RPBE//rev-vdW-DF2 predicts that dissociation of adsorbed AlH2 into AlH* and H* on Al-terminated Al3Ti(110) (remark: this method puts whole depositions too far uphill) has a ΔE_rxn (species adsorbed separately) of 0.12 eV.

rev-vdW-DF2 on r²SCAN+rVV10 geometries predicts that the reaction Si-Si + HF → Si-F + H-Si of one molecule with one Si-Si bond in silicon-rich amorphous SiN:H containing 13 at.% hydrogen (modeled as Si52N56H16) (local environment of one typical 2.41 Å bond: 1 H, 2 N and 1 Si around the attacked Si, 3 N and 1 Si around the departing Si, with angles of 107°, 110° and 111° to the bond at the latter) (remark: the same calculation in r2SCAN+rVV10 missed its lab check on reaction energies; the glass is a bond-switching model) has an overall reaction energy from the free gas molecule and guest-free glass to the product (negative if downhill) of -0.69 eV.